First-principles data

CaBeF4 (Cmcm) | GGA-PBE | formation energy from the elements: -3.58 eV/atom